Calculated properties

tetragonal Mg8Sn (space group I4/mmm, no. 139)
functional: DFT (r2SCAN)
calculated band gap: 0.00 eV